{"formula": "Be grain-boundary diffusion in the Σ = 11 (113)[1-10] symmetric tilt GB of FCC Rh", "xc": "r2SCAN meta-GGA", "remark": "this method missed its lab check", "segregation energy, E_seg, with respect to the most stable bulk site in Rh (negative for attraction) [eV]": -0.21}